DFT results

1. Mg2AsBr in R3m, No. 160, under an applied pressure of 8 GPa: PBE+D3(BJ) mean atomic volume 22.6 Å3/atom